According to r2SCAN+rVV10, Cs4BaI6 in Immm has a crystallographic density D_x of 4.49 g/cm³, a ΔE vs. competing phases of 47 meV atom⁻¹ and an energy of cohesion of 3.12 eV per atom.

At the r²SCAN level, Mg2AlB6 in P6/mmm shows a lowest principal value of ρ_e-ph at 300 K from the r2SCAN functional of 4.43 uOhm cm, a r2SCAN electrical resistivity anisotropy ratio (max/min) of 1.39, an electrical resistivity due to phonon scattering at 77 K, calculated with Ziman's formula and the r2SCAN functional of 0.09 uOhm cm, a phonon-limited temperature coefficient of resistivity α (r2SCAN, 300 K) of 0.646 % per K, a Drude relaxation time at 300 K (r2SCAN) of 24.2 fs and a ħω_p (r²SCAN) of 6.43 eV.

At the r2SCAN+D4 level, As8O13 in Pmn21 shows a ΔE_f of -1.3 eV per atom.

According to r2SCAN+rVV10, GeIBr in F-43m has a conduction-band density of states effective mass of 1.98 m₀, an electron effective mass in the lightest direction of 0.49 m₀, a largest principal value of the conduction-band effective mass tensor of 0.493 m₀, a vertical energy gap from the conduction band edge to the next band up of 0.60 eV, a hole density-of-states effective mass of 8.712 m₀ and a m_h* along the lightest direction of 2.127 m₀.

At the Boltzmann equation in PET-MAD, on a structure that the potential relaxed and DFT didn't level, Cs3AgSi4 in Pmmn (temperature: 300) shows a proportion of lattice thermal conductivity due to interband phonon tunnelling at 300 K (Boltzmann transport, machine-learned interatomic potential) of 25 %, a Γ_4ph/Γ_total of heat-carrying modes (300 K, BTE, ML potential) of 16 % and a MFP below which phonons contribute 50% of κ_lat at 300 K (ML potential, BTE) of 3.1 nm.

At the r²SCAN level, Cs2CaZnF6 in Fm-3m shows a mean atomic volume of 17 Å3/atom.

At the r2SCAN, of the electrons alone, at long wavelengths level, CaMgSi in F-43m shows a linear birefringence of 0.000 and a real part of the refractive index of 3.310.

According to r²SCAN, Na4CuAu in I422 has a theoretical band gap of 0.0 eV.

At the r²SCAN level, Ru2BeO in P3m1 (nonmagnetic calculation) shows a ΔE_f of -1.3 eV per atom.

According to rev-vdW-DF2, CsICl4 in I4/mcm has a crystallographic density D_x of 2.98 g/cm³ and a ΔE vs. competing phases of 33 meV atom⁻¹. Experiment gives CsICl4 (phase not stated) a density of 3.374 g/cm³.

According to r2SCAN+rVV10, Li3AlBr6 in R3 has a mean atomic volume of 23 Å3/atom.

At the r²SCAN level, NaGaTe2 in I4/mcm shows a m_e* of 0.21 m₀.

At the HSE06 level, CsPO3 in P21/c shows an ε_inf of 2.32, a lowest optical phonon frequency ω_opt(Γ) of 38 cm⁻¹ and a highest zone-centre phonon wavenumber with the longitudinal-optical (LO) correction of 1328 cm⁻¹.

According to PBEsol, PaRhGa2 in Cmcm has a square-wire resistivity ρ (w = 8 nm, T = 300 K) of 51.5 uOhm cm.

At the r2SCAN+rVV10 level, Ba2TeI2 in R-3m shows a lowest optic-mode frequency ω_opt,min of 41 cm⁻¹ and a maximum vibrational wavenumber of 135 cm⁻¹.

At the r2SCAN+rVV10 level, NaAg6Te4 in I4/mmm shows a solar absorptance α_s (flat surface) of 67 %, a −Re(ε)/Im(ε) at a wavelength of 633 nm of 0.00, an optical reflectance for 633 nm light of 31 %, a visible light transmittance of a film 10 nm thick of 41 %, a reflectance difference between polarizations at 633 nm of 25 points and an avg. imaginary dielectric constant from band-to-band transitions (800–2500 nm) of 4.6.

According to r²SCAN, AlB2-type UB2 (remark: the magnetic order is undecided) has a net magnetization of 0.4 μB per atom.

According to rev-vdW-DF2, TlBiTe2 in R-3m has a mean atomic volume of 35 Å3/atom.

At the r2SCAN+D4 level, TiO(OH)2 in Amm2 shows a mean atomic volume of 9 Å3/atom.

At the r²SCAN level, Sn2NbS2 in R3m (wavelength: 633, thickness: 10) shows a solar absorptance α_s (flat surface) of 33 %, a visible light transmittance of a film 10 nm thick of 28 %, a spectral bandwidth of optical hyperbolicity of 0.05 eV and a reflectance difference between polarizations at 633 nm of 29 points.

According to r²SCAN, Li2PdGe2 in I41/amd has a net magnetization of 0.0 μB per atom.

At the r2SCAN+rVV10 with independent particles and HSE06's gap level, rhombohedral K2Sn2O3 (gap: HSE06, wavelength: 589, thickness: 500) shows an IPA optical dielectric constant of 4.65.

At the PBEsol level, CaMg2Si2 in P4/mmm shows an e-ph-limited resistivity at 300 K, minimised over current direction of 10.81 uOhm cm, an electrical resistivity anisotropy ratio (max/min) of 1.08, an electron-phonon resistivity at 77 K in the Ziman approximation of 1.23 uOhm cm, a temperature coefficient of the phonon-limited resistivity at 300 K of 0.39 % per K, a Drude transport lifetime τ_tr at T = 300 K of 18.3 fs and a Drude plasma frequency ω_p from PBEsol of 4.91 eV.

At the r2SCAN+rVV10 level, GaTeI in Pnnm shows a conduction-band density of states effective mass of 0.99 m₀, an electron effective mass in the lightest direction of 0.23 m₀, a largest principal value of the conduction-band effective mass tensor of 1.26 m₀, a vertical energy gap from the conduction band edge to the next band up of 0.16 eV, a hole density-of-states effective mass of 2.11 m₀ and a m_h* along the lightest direction of 0.39 m₀.